Simulation summary

DFT-HSE06 predicts that a (010) slab of IrAsTe (approximately 12 Å thick) has a calculated Eg of 1.1 eV.